Simulation summary

Compound & Space group & Case & Theory & IP [eV] \\
\hline
anti-K2NiF4-type K4OBr2 & - & (001) surface plane & rev-vdW-DF2 & 2.8 \\
rhombohedral LaGaO3 & - & (10-14) surface plane & r2SCAN meta-GGA & 6.4 \\
monoclinic HgIn2S4 & P2_1/m, #11 & (001) surface plane & r2SCAN+rVV10 & 6.6 \\
corundum (Al2O3) & - & (0001) surface plane & r2SCAN meta-GGA & 6.6 \\
monoclinic PdSnF8 & C2, #5 & (100) surface plane & rev-vdW-DF2 & 9.7 \\
BaPb2O5 & C2/c & (100) surface & r2SCAN+rVV10 & 6.3 \\
tetragonal Sr3Ge2O7 & I4/mmm, #139 & (001) surface plane & r2SCAN meta-GGA & 3.8 \\
monoclinic Rb2Cd2O3 & P2_1/c, #14 & (10-1) surface plane & r2SCAN+rVV10 & 4.0 \\